Task: estimate the DFT-r2SCAN result for C2Lu2O7 (#84).
Answer: static dielectric constant ε0 6.3

Q: What does DFT-r2SCAN give for Ca2NiO6Ti (#12)?
A: The static dielectric constant ε0 is 49.5.

Task: estimate the DFT-r2SCAN result for FH4Li5 (#160).
Answer: static dielectric constant ε0 5.5

Task: estimate the DFT-r2SCAN result for Ba4OSb2 (#107).
Answer: static dielectric constant ε0 22.9

Task: estimate the DFT-r2SCAN result for Ba3Ga3Ge2O14Ta (#150).
Answer: static dielectric constant ε0 12.0

Q: What does r2SCAN+rVV10 give for Lu2Se4Zn (#227)?
A: The static dielectric constant ε0 is 14.1.

Task: estimate the DFT-r2SCAN result for BeO3Ti (#161).
Answer: static dielectric constant ε0 91.2

Q: What does DFT-r2SCAN give for NiSeSi (#29)?
A: The static dielectric constant ε0 is 31.0.